Computed values

ruthenium monosilicide (RuSi) [Pm3̄m], in biaxial tension in (111), equal strains in the plane, free along its normal; r2SCAN (remark: past the first instability in r2SCAN); interatomic distance of the most elongated Ru-Si neighbor pair at 18% applied biaxial strain 2.912 Å; interatomic distance of the most elongated Ru-Si neighbor pair at 20% applied biaxial strain 2.957 Å; interatomic distance of the most elongated Ru-Si neighbor pair at 22% applied biaxial strain 3.003 Å; interatomic distance of the most elongated Ru-Si neighbor pair at 24% applied biaxial strain 3.048 Å; interatomic distance of the most elongated Ru-Si neighbor pair at 26% applied biaxial strain 3.094 Å